First-principles data

At the r²SCAN level, Ca11Pb(O2)6F12 (space group No. 1) shows a mass per unit volume of 3.68 g/cm³, an energy above the convex hull of competing phases of 69 meV atom⁻¹ and an E_coh of 5.01 eV atom⁻¹. According to r²SCAN, a neutral V_{O} center in Ba3SiO5 (space group No. 140) (O-rich conditions) has an E_f of 6.17 eV. According to r²SCAN, Ti6Sn2As(11-21) (space group No. 189) (remark: on the TiSn side of (11−21), next to Ti) has an Ea(H2O* dissociation, r2SCAN) of 0.14 eV and a dissociative chemisorption energy of H2O with fragments on neighbouring sites at the r²SCAN level of -3.82 eV. According to r2SCAN+rVV10, In2SnBi (space group P4mm) has a total magnetic moment per atom of 0.00 μB/atom.